First-principles data

According to LAK, CrRhNi2 (#22) (-1.2% (001) biaxial strain) has a magnetization M of 0.2 Bohr magnetons per atom. According to DFT-PBEsol, Ga4AlN2As3 (#160) (uniaxial ε_[1-100] = +2%, ε_⊥ = 0) has a mean density of states in a window of roughly ±0.2 eV centred on E_F of 0.070 states/eV per atom, an E(ε) − E(0) of 2.821 meV atom⁻¹ and a uniaxial stress σ (positive in tension) of 2.440 GPa. At the QSGW level, CsRbCa2Bi2 (#99) shows a calculated minimum vertical band gap of 2.207 eV. According to r2SCAN+rVV10, α-SnSe (#62) has an electron effective mass of 0.22 m₀. According to DFT-PBEsol, Cs3OsS4 (#139) has an E_form of -0.6 eV atom⁻¹. According to HSEsol, Mn6Si (R-3m) (remark: doubtful: the run may have ended in a false, metastable or unconverged electronic or spin state) has a magnetization M of 3.5 Bohr magnetons per atom. According to DFT (LDA), BaZrPd2Sb2 (P-3m1) (-3% biaxial strain in the (0001) plane) has a mean density of states in a window of roughly ±0.2 eV centred on E_F of 0.505 states/eV per atom. According to DFT-HSE06, NbNi7 (P-6m2) has an E_form of 0.1 eV atom⁻¹. At the MACE-MPA-0 (machine-learned potential) level, KScIn2Br6 (#146) (R3 site ordering, fraction of unlike pairs = 80%) shows an E_form of -1.5 eV atom⁻¹. At the HSE06+D3 level, CS2 (#136) shows a D_calc of 1.359 g/cm^3, a mean nearest-neighbour distance of 1.541 angstrom, an a of 5.441 angstrom, a lattice constant c of 6.283 angstrom and an average distance from the S site to its first coordination shell of 1.541 angstrom. In the lab, CS2 (phase not stated) shows a density of 1.5539 g/cm³ (157.5 K). According to DFT-PBEsol, HfZrAl2N4 (R3m) has a mean density of states in a window of roughly ±0.2 eV centred on E_F of 0.122 states/eV per atom. At the DFT-HSE06 level, Cs4Li3AgTi2Te8 (#5) shows a calculated minimum vertical band gap of 2.290 eV.